scalar-relativistic Hartree-Fock predicts that an isolated system of one neutral manganese atom and one neutral cobalt atom (lowest-lying state found, measured from the free-atom dissociation limit) (remark: not checked against measurements) has an interatomic potential at 1.2 Å of 32.48 eV, an interatomic potential at 1.3 Å of 24.05 eV, an interatomic potential at 1.4 Å of 17.46 eV, an interatomic potential at 1.5 Å of 12.70 eV, an interatomic potential at 1.6 Å of 9.485 eV and an interatomic potential at 1.8 Å of 5.710 eV.
scalar-relativistic r²SCAN gives an isolated system of one neutral iodine atom and one neutral lutetium atom (lowest-lying state found, measured from the free-atom dissociation limit) (remark: not checked against measurements) an interatomic potential at 1.5 Å of 40.19 eV, an interatomic potential at 1.6 Å of 27.07 eV, an interatomic potential at 1.8 Å of 10.78 eV, an interatomic potential at 2 Å of 2.579 eV, an interatomic potential at 2.2 Å of -1.473 eV and an interatomic potential at 2.4 Å of -3.346 eV.
scalar-relativistic MP2 predicts that an isolated system of one neutral iron atom and one neutral indium atom (lowest-lying state found, measured from the free-atom dissociation limit) (remark: not checked against measurements) has an interatomic potential at 2.2 Å of 0.375 eV and an interatomic potential at 2.4 Å of -0.102 eV.
scalar-relativistic Hartree-Fock gives an isolated system of one neutral yttrium atom and one neutral barium atom (lowest-lying state found, measured from the free-atom dissociation limit) (remark: not checked against measurements) an interatomic potential at 2.4 Å of 2.838 eV, an interatomic potential at 2.6 Å of 1.510 eV and an interatomic potential at 2.8 Å of 0.642 eV.
scalar-relativistic r²SCAN gives an isolated system of one neutral titanium atom and one neutral yttrium atom (lowest-lying state found, measured from the free-atom dissociation limit) (remark: not checked against measurements; r2SCAN's free Ti atom has a configuration that isn't the lowest in CCSD(T)) an interatomic potential at 0.9 Å of 193.3 eV, an interatomic potential at 1 Å of 123.0 eV, an interatomic potential at 1.1 Å of 78.19 eV, an interatomic potential at 1.2 Å of 50.18 eV, an interatomic potential at 1.3 Å of 31.92 eV and an interatomic potential at 1.4 Å of 19.98 eV.
scalar-relativistic r²SCAN predicts that an isolated system of one neutral sodium atom and one neutral tantalum atom (lowest-lying state found, measured from the free-atom dissociation limit) (remark: not checked against measurements; lacks spin-orbit coupling, which matters here) has an interatomic potential at 1.5 Å of 12.02 eV, an interatomic potential at 1.6 Å of 8.212 eV, an interatomic potential at 1.8 Å of 4.015 eV, an interatomic potential at 2 Å of 1.960 eV, an interatomic potential at 2.2 Å of 0.628 eV and an interatomic potential at 2.4 Å of -0.123 eV.
scalar-relativistic ωB97M-V gives an isolated system of one neutral germanium atom and one neutral cadmium atom (lowest-lying state found, measured from the free-atom dissociation limit) (remark: not checked against measurements; the basis may hold a barely bound electron too tightly) an interatomic potential at 0.35 Å of 6329.8 eV.
scalar-relativistic ωB97M-V gives an isolated system of one neutral silicon atom and one neutral iron atom (lowest-lying state found, measured from the free-atom dissociation limit) (remark: not checked against measurements) an interatomic potential at 0.5 Å of 737.7 eV, an interatomic potential at 0.6 Å of 428.1 eV, an interatomic potential at 0.7 Å of 260.9 eV, an interatomic potential at 0.8 Å of 156.3 eV, an interatomic potential at 0.9 Å of 92.74 eV and an interatomic potential at 1 Å of 55.76 eV.
scalar-relativistic ωB97M-V gives an isolated system of one neutral arsenic atom and one neutral barium atom (lowest-lying state found, measured from the free-atom dissociation limit) (remark: not checked against measurements) an interatomic potential at 1.3 Å of 69.17 eV, an interatomic potential at 1.4 Å of 46.96 eV, an interatomic potential at 1.5 Å of 31.64 eV, an interatomic potential at 1.6 Å of 21.13 eV, an interatomic potential at 1.8 Å of 8.900 eV and an interatomic potential at 2 Å of 3.002 eV.
scalar-relativistic PBE0 predicts that an isolated system of one neutral aluminum atom and one neutral potassium atom (lowest-lying state found, measured from the free-atom dissociation limit) (remark: not checked against measurements) has an interatomic potential at 1.5 Å of 12.33 eV, an interatomic potential at 1.6 Å of 8.866 eV, an interatomic potential at 1.8 Å of 4.752 eV, an interatomic potential at 2 Å of 2.533 eV, an interatomic potential at 2.2 Å of 1.232 eV and an interatomic potential at 2.4 Å of 0.465 eV.
scalar-relativistic CCSD(T) gives an isolated system of one neutral argon atom and one neutral osmium atom (lowest-lying state found, measured from the free-atom dissociation limit) (remark: not checked against measurements; lacks spin-orbit coupling, which matters here) an interatomic potential at 1 Å of 141.2 eV, an interatomic potential at 1.1 Å of 89.48 eV, an interatomic potential at 1.2 Å of 58.06 eV, an interatomic potential at 1.3 Å of 38.22 eV, an interatomic potential at 1.4 Å of 25.39 eV and an interatomic potential at 1.5 Å of 17.03 eV.
scalar-relativistic Hartree-Fock gives an isolated system of one neutral germanium atom and one neutral silver atom (lowest-lying state found, measured from the free-atom dissociation limit) (remark: not checked against measurements) an interatomic potential at 0.7 Å of 699.6 eV, an interatomic potential at 0.8 Å of 432.5 eV, an interatomic potential at 0.9 Å of 274.3 eV, an interatomic potential at 1 Å of 173.5 eV, an interatomic potential at 1.1 Å of 107.4 eV and an interatomic potential at 1.2 Å of 66.92 eV.
scalar-relativistic PBE0 predicts that an isolated system of one neutral scandium atom and one neutral cesium atom (lowest-lying state found, measured from the free-atom dissociation limit) (remark: not checked against measurements) has an interatomic potential at 0.25 Å of 11578.9 eV, an interatomic potential at 0.3 Å of 7452.3 eV, an interatomic potential at 0.35 Å of 5036.9 eV, an interatomic potential at 0.4 Å of 3551.1 eV, an interatomic potential at 0.45 Å of 2592.0 eV and an interatomic potential at 0.5 Å of 1922.3 eV.
scalar-relativistic Hartree-Fock predicts that an isolated system of one neutral tin atom and one neutral rhenium atom (lowest-lying state found, measured from the free-atom dissociation limit) (remark: not checked against measurements; lacks spin-orbit coupling, which matters here) has an interatomic potential at 1.8 Å of 12.11 eV, an interatomic potential at 2 Å of 4.864 eV, an interatomic potential at 2.2 Å of 1.447 eV and an interatomic potential at 2.4 Å of -0.101 eV.
scalar-relativistic LDA predicts that an isolated pair of neutral Sb and Bi atoms (lowest electronic state found, relative to the separate atoms) (remark: not checked against measurements) has an interatomic potential at 0.9 Å of 583.7 eV, an interatomic potential at 1 Å of 369.5 eV and an interatomic potential at 1.1 Å of 235.5 eV.
scalar-relativistic PBE0 gives an isolated system of one neutral lithium atom and one neutral cobalt atom (lowest-lying state found, measured from the free-atom dissociation limit) (remark: not checked against measurements) an interatomic potential at 0.07 Å of 10046.9 eV, an interatomic potential at 0.1 Å of 5903.6 eV, an interatomic potential at 0.125 Å of 4138.3 eV, an interatomic potential at 0.15 Å of 3040.8 eV, an interatomic potential at 0.2 Å of 1771.4 eV and an interatomic potential at 0.25 Å of 1093.9 eV.
scalar-relativistic CCSD(T) predicts that an isolated system of one neutral vanadium atom and one neutral indium atom (lowest-lying state found, measured from the free-atom dissociation limit) (remark: not checked against measurements) has an interatomic potential at 0.3 Å of 7406.1 eV, an interatomic potential at 0.35 Å of 4986.1 eV, an interatomic potential at 0.4 Å of 3488.3 eV, an interatomic potential at 0.45 Å of 2520.5 eV, an interatomic potential at 0.5 Å of 1872.8 eV and an interatomic potential at 0.6 Å of 1037.8 eV.
scalar-relativistic MP2 predicts that an isolated system of one neutral chlorine atom and one neutral mercury atom (lowest-lying state found, measured from the free-atom dissociation limit) (remark: not checked against measurements) has an interatomic potential at 1.6 Å of 10.29 eV, an interatomic potential at 1.8 Å of 3.169 eV, an interatomic potential at 2 Å of 0.253 eV and an interatomic potential at 2.2 Å of -0.735 eV.
scalar-relativistic LDA predicts that an isolated system of one neutral magnesium atom and one neutral rhenium atom (lowest-lying state found, measured from the free-atom dissociation limit) (remark: not checked against measurements) has an interatomic potential at 0.6 Å of 709.7 eV, an interatomic potential at 0.7 Å of 414.0 eV and an interatomic potential at 0.8 Å of 256.7 eV.
scalar-relativistic MP2 predicts that an isolated system of one neutral aluminum atom and one neutral scandium atom (lowest-lying state found, measured from the free-atom dissociation limit) (remark: not checked against measurements) has an interatomic potential at 1.6 Å of 6.470 eV, an interatomic potential at 1.8 Å of 3.043 eV, an interatomic potential at 2 Å of 1.607 eV, an interatomic potential at 2.2 Å of 0.312 eV and an interatomic potential at 2.4 Å of -0.299 eV.
scalar-relativistic ωB97M-V predicts that an isolated system of one neutral boron atom and one neutral silver atom (lowest-lying state found, measured from the free-atom dissociation limit) (remark: not checked against measurements) has an interatomic potential at 0.9 Å of 57.49 eV, an interatomic potential at 1 Å of 34.25 eV, an interatomic potential at 1.1 Å of 20.60 eV, an interatomic potential at 1.2 Å of 12.29 eV, an interatomic potential at 1.3 Å of 7.071 eV and an interatomic potential at 1.4 Å of 3.718 eV.
scalar-relativistic CCSD(T) gives an isolated system of one neutral titanium atom and one neutral rhenium atom (lowest-lying state found, measured from the free-atom dissociation limit) (remark: not checked against measurements) an interatomic potential at 0.9 Å of 214.7 eV.
scalar-relativistic r²SCAN predicts that an isolated system of one neutral boron atom and one neutral indium atom (lowest-lying state found, measured from the free-atom dissociation limit) (remark: not checked against measurements) has an interatomic potential at 1.5 Å of 4.177 eV, an interatomic potential at 1.6 Å of 1.891 eV, an interatomic potential at 1.8 Å of -0.694 eV and an interatomic potential at 2 Å of -1.701 eV.
scalar-relativistic LDA gives an isolated pair of neutral Ar and Tl atoms (lowest electronic state found, relative to the separate atoms) (remark: not checked against measurements; lacks spin-orbit coupling, which matters here) an interatomic potential at 2.8 Å of 0.007 eV, an interatomic potential at 3 Å of -0.077 eV and an interatomic potential at 3.25 Å of -0.098 eV.
scalar-relativistic r²SCAN gives an isolated system of one neutral zirconium atom and one neutral xenon atom (lowest-lying state found, measured from the free-atom dissociation limit) (remark: not checked against measurements) an interatomic potential at 0.8 Å of 634.2 eV, an interatomic potential at 0.9 Å of 408.9 eV and an interatomic potential at 1 Å of 275.0 eV.
scalar-relativistic LDA gives an isolated pair of neutral Nb and Bi atoms (lowest electronic state found, relative to the separate atoms) (remark: not checked against measurements) an interatomic potential at 0.4 Å of 7769.9 eV, an interatomic potential at 0.45 Å of 5436.4 eV, an interatomic potential at 0.5 Å of 3903.9 eV, an interatomic potential at 0.6 Å of 2162.3 eV, an interatomic potential at 0.7 Å of 1265.8 eV and an interatomic potential at 0.8 Å of 756.0 eV.
scalar-relativistic MP2 predicts that an isolated system of one neutral carbon atom and one neutral silver atom (lowest-lying state found, measured from the free-atom dissociation limit) (remark: not checked against measurements) has an interatomic potential at 1 Å of 37.01 eV, an interatomic potential at 1.1 Å of 21.99 eV, an interatomic potential at 1.2 Å of 12.70 eV, an interatomic potential at 1.3 Å of 6.835 eV, an interatomic potential at 1.4 Å of 3.187 eV and an interatomic potential at 1.5 Å of 0.986 eV.
scalar-relativistic MP2 gives an isolated pair of neutral Rh and Re atoms (lowest electronic state found, relative to the separate atoms) (remark: not checked against measurements; lacks spin-orbit coupling, which matters here) an interatomic potential at 1.1 Å of 141.2 eV, an interatomic potential at 1.2 Å of 84.47 eV, an interatomic potential at 1.3 Å of 49.27 eV and an interatomic potential at 1.4 Å of 27.57 eV.
scalar-relativistic PBE0 gives an isolated system of one neutral carbon atom and one neutral phosphorus atom (lowest-lying state found, measured from the free-atom dissociation limit) (remark: not checked against measurements) an interatomic potential at 0.7 Å of 95.93 eV, an interatomic potential at 0.8 Å of 61.43 eV, an interatomic potential at 0.9 Å of 36.09 eV, an interatomic potential at 1 Å of 18.81 eV, an interatomic potential at 1.1 Å of 7.759 eV and an interatomic potential at 1.2 Å of 1.090 eV.
scalar-relativistic PBE0 predicts that an isolated system of one neutral ruthenium atom and one neutral antimony atom (lowest-lying state found, measured from the free-atom dissociation limit) (remark: not checked against measurements) has an interatomic potential at 1.4 Å of 45.13 eV, an interatomic potential at 1.5 Å of 28.39 eV, an interatomic potential at 1.6 Å of 17.37 eV, an interatomic potential at 1.8 Å of 5.216 eV, an interatomic potential at 2 Å of 0.204 eV and an interatomic potential at 2.2 Å of -1.514 eV.
scalar-relativistic PBE0 gives an isolated pair of neutral Hf and Bi atoms (lowest electronic state found, relative to the separate atoms) (remark: not checked against measurements; lacks spin-orbit coupling, which matters here) an interatomic potential at 2 Å of 3.486 eV, an interatomic potential at 2.2 Å of -0.489 eV and an interatomic potential at 2.4 Å of -2.017 eV.
scalar-relativistic Hartree-Fock gives an isolated system of one neutral magnesium atom and one neutral barium atom (lowest-lying state found, measured from the free-atom dissociation limit) (remark: not checked against measurements) an interatomic potential at 0.5 Å of 1255.6 eV, an interatomic potential at 0.6 Å of 750.4 eV, an interatomic potential at 0.7 Å of 461.8 eV, an interatomic potential at 0.8 Å of 288.4 eV, an interatomic potential at 0.9 Å of 188.0 eV and an interatomic potential at 1 Å of 128.9 eV.